Simulation summary

With WC, we obtain for C14 SrMg2 in P63/mmc a density of states within about 0.4 eV of the Fermi energy of 0.763 states/eV per atom.